MgZn3Se4 in P-43m, Ca on Zn's site, an ordered alloy
functional: DD-RSH-CAM
distance from the Ca atom to its nearest neighbour, Se (charge +2): 2.76 Å
displacement of the Ca atom from the lattice site (charge +2): 1.85 Å
distance from the Ca atom to its nearest neighbour, Se (charge 0): 2.74 Å
displacement of the Ca atom from the lattice site (charge 0): 0.02 Å